| Formula | Case | Method | Remark | Removal energy (at the easiest site found, with any ligands taken from the surface) [eV] |
|---|---|---|---|---|
| Si(111):H with one H on every top-layer Si atom, after uptake of 1.7 HF per nm² | removal of one surface atom as SiHF2(g), A = 1.15 nm² per surface cell | RPBE//r2SCAN+rVV10 | not checked against measurements; a rebuilt layer, which a real surface needn't reach; an upper bound | 2.61 |
| F-covered NiAl(110) at a coverage of 13.0 F atoms/nm², starting from the clean surface | removal of one surface atom as AlF3(g), A = 0.92 nm² per surface cell | r2SCAN+rVV10 | not checked against measurements; a rebuilt layer, which a real surface needn't reach; an upper bound | 3.67 |
| H-adsorbed Mo(110) (θ = 21.5 H/nm², initially adsorbate-free surface) | removal of one surface atom as Mo(g), A = 0.84 nm² per surface cell | rev-vdW-DF2//r2SCAN+rVV10 | not checked against measurements; an upper bound | 6.96 |
| MgO(100) (initially clean) + 2.8 HF(ads) per nm² | removal of one surface atom as H2O(g), A = 1.41 nm² per surface cell | RPBE//r2SCAN+rVV10 | not checked against measurements; a rebuilt layer, which a real surface needn't reach; an upper bound | 1.29 |